DFT results

According to DFT (r2SCAN), the (10-10) face of Mg3SSe2 (P-3m1) (9.8 Å film) has an E_vac − E_CBM of 3.44 eV.
At the DFT (PBE) level, the (010) face of MoFeP (Pnma) (7.3 Å film) shows an electron work function of 4.58 eV.
At the DFT (PBEsol) level, the (110) face of Ni2CuZn (Fm-3m) (4.0 Å film) (remark: doubtful) shows an electronic density of states near the Fermi level (within about 0.2 eV) of 0.961 states/eV per atom.
At the DFT (PBE) level, a neutral Li vacancy (next to 8 Li) in Li3Sb (Fm-3m) (32-atom cell) shows an average outward displacement of the defect's nearest neighbors of -0.147 angstrom and a maximum host-atom displacement of 0.147 angstrom.